Calculated properties

Within r²SCAN+rVV10, SrN$_{6}$ (113)/copper gallium sulfide (101) is found to have a work of interfacial separation of 0.634 J/m^2, a shortest nearest-neighbour distance across the interface of 2.08 angstrom and an interface dipole Δ of -1.53 eV.

Within r²SCAN+rVV10, magnesium oxide (100)/Ba$_{2}$PdF$_{6}$ (100) is found to have a work of interfacial separation of 0.862 J/m^2, a shortest nearest-neighbour distance across the interface of 1.99 angstrom and an interface dipole Δ of -0.0699 eV.

magnesium germanide (111)/yttrium oxyfluoride (0001) was studied in r²SCAN+rVV10, where its work of interfacial separation equals 0.441 J/m^2, its shortest nearest-neighbour distance across the interface equals 2.13 angstrom and its interface dipole Δ equals 1.16 eV.

Within r²SCAN+rVV10, palladium (100)/CuRhO$_{2}$ (01$\bar{1}$2) (remark: this method failed a lab check: work of separation) is found to have a work of interfacial separation of 2.34 J/m^2.

yttrium monoselenide (100)/HfW$_{2}$ (100) was studied in r²SCAN+rVV10, where its work of interfacial separation equals 2.36 J/m^2, its shortest nearest-neighbour distance across the interface equals 2.65 angstrom and its contact potential difference (CPD) equals -1.59 eV.

aluminum (100)/Ir$_{3}$Si (001), fit 2 was studied in r²SCAN+rVV10, where its work of interfacial separation equals 5.39 J/m^2, its shortest nearest-neighbour distance across the interface equals 2.42 angstrom and its contact potential difference (CPD) equals -1.00 eV.

titanium disilicide (001) [Cmcm]/sodium selenide (111) was studied in r²SCAN+rVV10 (remark: this method failed a lab check: work of separation), where its work of interfacial separation equals 0.379 J/m^2.

Within r²SCAN+rVV10, lanthanum oxyorthosilicate (10$\bar{1}$)/silver thioarsenate (010) is found to have a work of interfacial separation of 0.472 J/m^2, a shortest nearest-neighbour distance across the interface of 2.22 angstrom and an interface dipole Δ of -0.593 eV.

Within r²SCAN+rVV10, TiTc (100)/titanium aluminide (001) is found to have a work of interfacial separation of 5.44 J/m^2, a shortest nearest-neighbour distance across the interface of 2.42 angstrom and a contact potential difference (CPD) of -0.611 eV.

Within r²SCAN+rVV10, osmium (0001)/ruthenium (0001) is found to have a work of interfacial separation of 6.74 J/m^2, a shortest nearest-neighbour distance across the interface of 2.65 angstrom and a contact potential difference (CPD) of 0.382 eV.

Within r²SCAN+rVV10, Fm-3m Au(111) on Cmcm AgCuS(001) (remark: this method failed a lab check: work of separation) is found to have a work of interfacial separation of 1.77 J/m^2.

Within r²SCAN+rVV10, zirconium (10$\bar{1}$0)/tantalum monoboride (010), fit 2 is found to have a work of interfacial separation of 5.16 J/m^2, a shortest nearest-neighbour distance across the interface of 2.69 angstrom and a contact potential difference (CPD) of -0.534 eV.

Within r²SCAN+rVV10, indium (110)/V$_{3}$B$_{4}$ (001) is found to have a work of interfacial separation of 3.25 J/m^2, a shortest nearest-neighbour distance across the interface of 2.67 angstrom and a contact potential difference (CPD) of 0.0373 eV.

Within r²SCAN+rVV10, krypton difluoride (112)/calcium zirconate (010) is found to have a work of interfacial separation of 1.31 J/m^2, a shortest nearest-neighbour distance across the interface of 1.95 angstrom and an interface dipole Δ of 1.95 eV.

yttrium sesquicarbide (100)/titanium nitride (100) was studied in r²SCAN+rVV10, where its work of interfacial separation equals 1.23 J/m^2, its shortest nearest-neighbour distance across the interface equals 1.95 angstrom and its contact potential difference (CPD) equals 0.116 eV.

SrHg (100)/Sr$_{4}$As$_{2}$O (001) was studied in r²SCAN+rVV10 (remark: this method failed a lab check: work of separation), where its work of interfacial separation equals 0.855 J/m^2.